Simulation summary

Calculations on Cr₃TaCN₃ (P3m1) ([0001] axis strained uniaxially by +1.6%) with r²SCAN yield a density of states N(E) averaged over approximately E_F ± 0.2 eV of 0.395 states/eV per atom, an elastic strain energy of 5.091 meV atom⁻¹ and a tension-positive uniaxial stress of 11.38 GPa.
Calculations on Ni₃Sn₂Bi₂ (Cm) with MACE-MPA-0 (machine-learned potential) yield an average volume per atom of 19.9 Å^3/atom.